Compound  Space group  System  Functional  Remark  Formation energy [eV]
NiAgIn₄  P4/mmm, No. 123  neutral Ni on the Ag site (Ni_Ag), 24-atom cell, from the pure elements  r2SCAN meta-GGA  -  -0.29
Ta2NbWCo8  P3m1  neutral Ta vacancy (next to 12 Co, 3 Ta and 1 W), 36-atom cell, from the pure elements  MACE-MPA-0 (machine-learned potential)  -  3.22
InGa₅AlSb₇  Cm, No. 8  neutral Ga monovacancy (V_Ga) (site 5 of 5), 28-atom cell, from the pure elements  HSE06 hybrid DFT  doubtful: it includes the strain energy of another functional's geometry  3.09
Ti₅TaSb₂  P-4m2, No. 115  neutral Ti on the Ta site (Ti_Ta), 32-atom cell, from the pure elements  DFT (PBEsol)  -  -0.46
NaCuS  P6₃/mmc, No. 194  neutral O interstitial (Oᵢ), 24-atom cell, from the pure elements  r2SCAN meta-GGA  -  -0.42
Pd7AlGe2  I4/mmm  neutral Al-on-Ge antisite, 30-atom cell, from the pure elements  DFT (PBEsol)  -  -0.43
ordered W₀.₂₅Mo₀.₇₅S₀.₇₅Te₁.₂₅  Pm, No. 6  neutral S monovacancy (V_S) (site 2 of 3), 24-atom cell, from the pure elements  HSE06 hybrid DFT  doubtful: it includes the strain energy of another functional's geometry  3.45
Ga₅AlP₅Sb  Pmm2, No. 25  neutral P monovacancy (V_P) (site 4 of 5), 24-atom cell, from the pure elements  HSE06 hybrid DFT  doubtful: it includes the strain energy of another functional's geometry  3.08